Computed values

a-InGaZnO4 (cooling rate 270 K/ps), O atom (bonded to 1 In, 1 Ga and 2 Zn at 1.85 to 2.45 Å), quenched structure 3, no defects; DFT-r2SCAN (remark: such values missed their lab check; a learned potential made the glass); ¹⁷O NMR quadrupolar coupling parameter C_Q: 2.47 MHz; EFG tensor asymmetry: 0.41
amorphous Ga-Zn oxide (Ga:Zn = 1:1), O atom (bonded to 4 Ga at 1.92 to 2.14 Å), defect-free, quenched sample 2; DFT-r2SCAN (remark: such values missed their lab check; a learned potential made the glass); ¹⁷O NMR quadrupolar coupling parameter C_Q: 3.42 MHz; EFG tensor asymmetry: 0.46
amorphous indium gallium zinc oxide with an atomic ratio of In:Ga:Zn = 1:1:2, O atom (bonded to 2 In, 1 Ga and 1 Zn at 1.94 to 2.23 Å), quenched structure 3, no defects; HSE06 on r2SCAN geometries (remark: such values missed their lab check; a learned potential made the glass); ¹⁷O NMR quadrupolar coupling parameter C_Q: -3.81 MHz